DFT results

We ran rev-vdW-DF2 on monoclinic Ca3Pd2As4 (calcium palladium arsenide) (C2/m) (remark: doubtful) and found that its density of states within about 0.4 eV of the Fermi level is 0.342 states/eV per atom.

We ran DFT (PBEsol) on rhombohedral Hf8CN4 (R-3m) and found that its density of states within about 0.4 eV of the Fermi level is 0.424 states/eV per atom.

We ran r2SCAN meta-GGA on Sc substituting for Ti in TiAg4 (C2/m) (1 in 6) and found that its density of states within about 0.4 eV of the Fermi level is 0.567 states/eV per atom.

When a gold dopant on a silicon site (Au_Si) in trigonal TaSi2 (tantalum disilicide) (P3212) (sublattice concentration 1/18) is calculated with DFT (PBEsol), the density of states within about 0.4 eV of the Fermi level is 0.286 states/eV per atom.

We ran HSE03 on neutral antisite gold on the zinc sublattice (Au_Zn) in orthorhombic Mg3Au2Zn2 intermetallic (Cmmm) (cell size N_atoms = 28) (remark: doubtful) and found that its density of states within about 0.4 eV of the Fermi level is 0.240 states/eV per atom.

When a nitrogen dopant on an oxygen site (N_O) (4-fold site) in rhombohedral SrPuO4 (strontium plutonium oxide) (R-3m) (sublattice concentration 1/16) is calculated with PBEsol+U (remark: doubtful), the density of states within about 0.4 eV of the Fermi level is 0.401 states/eV per atom and the spin polarisation near the Fermi level is 69.20 %.

We ran HSE06 hybrid DFT on rhombohedral Ti2AgAl3 intermetallic (R-3m) and found that its density of states within about 0.4 eV of the Fermi level is 0.363 states/eV per atom, its spin polarisation near the Fermi level is -39.20 % and its largest spin moment on one atom is 0.934 μB.

When a neutral Sr interstitial in Sr2Mg5In3 (P-4m2) (30-atom cell) is calculated with DFT (PBEsol), the density of states within about 0.4 eV of the Fermi level is 0.444 states/eV per atom.

When a tantalum dopant on a hafnium site (Ta_Hf) in tetragonal Hf2Co3NiSi4 (hafnium cobalt nickel silicide) (P-4m2) (sublattice concentration 1/8) is calculated with DFT (PBEsol), the density of states within about 0.4 eV of the Fermi level is 0.579 states/eV per atom, the spin polarisation near the Fermi level is 0.72 % and the largest spin moment on one atom is 0.383 μB.

When trigonal Mg6RhIn2 intermetallic (P31m) is calculated with HISS (remark: doubtful), the density of states within about 0.4 eV of the Fermi level is 0.310 states/eV per atom.

We ran TM on Pt substituting for Rh (next to 3 Ge and 8 Zn) in Rh2Zn4GeSi (P-6m2) (1 in 8) and found that its density of states within about 0.4 eV of the Fermi level is 0.184 states/eV per atom.

We ran r2SCAN meta-GGA on a platinum dopant on a palladium site (Pt_Pd) in monoclinic PdAu2Zn5 intermetallic (C2/m) (sublattice concentration 1/4) and found that its density of states within about 0.4 eV of the Fermi level is 0.223 states/eV per atom.

We ran DFT (PBEsol) on a neutral iridium self-interstitial (Ir_i) in monoclinic Ir2Cu3Al5 intermetallic (C2/m) (cell size N_atoms = 30) and found that its density of states within about 0.4 eV of the Fermi level is 0.324 states/eV per atom.

When a neutral N interstitial in HfRh2Ga (P4/mmm) (32-atom cell) is calculated with DFT (PBEsol), the density of states within about 0.4 eV of the Fermi level is 0.403 states/eV per atom.

When tetragonal SrMnP (strontium manganese phosphide) (P4/nmm) is calculated with HSE06 hybrid DFT (remark: doubtful: it relaxed to a cell whose proportions differ from the given one's by over 8%), the density of states within about 0.4 eV of the Fermi level is 0.257 states/eV per atom, the spin polarisation near the Fermi level is -42.90 % and the largest spin moment on one atom is 4.261 μB.

We ran mBEEF on rhombohedral V3Cr3W2 intermetallic (R-3m) and found that its density of states within about 0.4 eV of the Fermi level is 0.782 states/eV per atom.